Simulation summary

## gaseous GaClI, name: chloroiodogallium
ωB97M-V//ωB97X-D3(BJ) results
Ga 4s weight in the hole orbital created by vertical ionization: 34 %
I 5p weight in the hole orbital created by vertical ionization: 29 %
Ga 4p weight in the hole orbital created by vertical ionization: 16 %
Cl 3p weight in the hole orbital created by vertical ionization: 15 %
residual weight of the vertically ionized orbital after projecting out the occupied free-atom shells: 6 %
r.m.s. radius of the orbital that loses an electron on vertical ionisation: 2.1 angstrom

## gaseous GaMe(PH3), name: methyl(phosphine)gallium
ωB97M-V//ωB97X-D3(BJ) results
Ga 4s weight in the hole orbital created by vertical ionization: 31 %
C 2p weight in the hole orbital created by vertical ionization: 31 %
Ga 4p weight in the hole orbital created by vertical ionization: 26 %
residual weight of the vertically ionized orbital after projecting out the occupied free-atom shells: 5 %
r.m.s. radius of the orbital that loses an electron on vertical ionisation: 1.9 angstrom

## gaseous GaCl2(OH2), name: aquadichlorogallium
ωB97M-V//ωB97X-D3(BJ) results
Ga 4s weight in the hole orbital created by vertical ionization: 39 %
Cl 3p weight in the hole orbital created by vertical ionization: 32 %
Ga 4p weight in the hole orbital created by vertical ionization: 19 %
residual weight of the vertically ionized orbital after projecting out the occupied free-atom shells: 7 %
r.m.s. radius of the orbital that loses an electron on vertical ionisation: 1.9 angstrom

## gaseous GaMe(OSiH3), name: methyl(siloxo)gallium
ωB97M-V//ωB97X-D3(BJ) results
Ga 4s weight in the hole orbital created by vertical ionization: 31 %
Ga 4p weight in the hole orbital created by vertical ionization: 27 %
C 2p weight in the hole orbital created by vertical ionization: 18 %
O 2p weight in the hole orbital created by vertical ionization: 10 %
residual weight of the vertically ionized orbital after projecting out the occupied free-atom shells: 7 %
r.m.s. radius of the orbital that loses an electron on vertical ionisation: 1.8 angstrom